Simulation summary

At the r2SCAN+rVV10 level, 4H-SiC(000-1), with one H on each top C atom, after replacing 9.2 H per nm² by I (0.98 nm² cell) (remark: from a provisional projection; on the hexagonally stacked one of this polytype's two terraces; this coverage is unstable against its neighbours, or a lower structure was missed) shows an average C-Si back-bond ICOHP before surface modification (bonds that stay intact, surface C that receives 1 added I) of -7.27 eV and a ⟨ICOHP⟩ of intact C–Si backbonds, after modification, surface C with 1 added I of -7.31 eV.

According to r2SCAN+rVV10, F-terminated Si(111) (one F per top Si atom) with 1.7 F per nm² additionally adsorbed (in-plane supercell area: 1.15 nm2) (remark: a rebuilt layer, which a real surface needn't reach; from a provisional projection) has a mean ICOHP of the intact Si–Si back bonds before modification, for surface Si bonded to 1 F of the added atoms of -5.69 eV and a mean ICOHP of the intact Si–Si back bonds after modification, for surface Si bonded to 1 added F of -5.85 eV.